ZrSi2O6 (C2/c), Al on Si's site, in the growth that favours it most; r2SCAN with HSE06 band edges (remark: further charges may be stable); formation energy at the VBM for charge state +2 1.92 eV; formation energy at the VBM for charge state +1 2.46 eV; formation energy at the VBM for charge state 0 1.88 eV; formation energy at the VBM for charge state -1 3.77 eV
RbZnBe3F9 (P-6c2), F vacancy, site 12l at 0.08 0.42 0.12, in the growth that favours it most; r2SCAN with HSE06 band edges; formation energy at the VBM for charge state +1 -3.68 eV; formation energy at the VBM for charge state 0 2.64 eV; formation energy at the VBM for charge state -1 9.12 eV